Computed values

- Co at the Σ9 (221)[1-10] symmetric tilt grain boundary in fcc Ir, substituting for Ir, 4.51 solute atoms per nm²: DFT (PBEsol) magnetic moment of the Co solute 1.61 μB
- Co at the Σ9 symmetric tilt GB in fcc Rh with boundary plane (114) and tilt axis [1-10], substitutional at Rh site, 3.26 solute atoms/nm²: DFT-LDA magnetic moment of the Co solute 1.55 μB
- Co-decorated Σ3(112)/[1-10] STGB in fcc-Cu, substitutional at Cu site, 1.6 solute atoms/nm²: DFT-LDA (remark: the solute's site lies off the boundary plane) magnetic moment of the Co solute 1.13 μB
- substitutional Co on the Ru site of the Σ9(221)[1-10] symmetric tilt grain boundary in CsCl-type RuAl, 1.25 solutes per nm² of boundary: DFT (PBEsol) magnetic moment of the Co solute 1.10 μB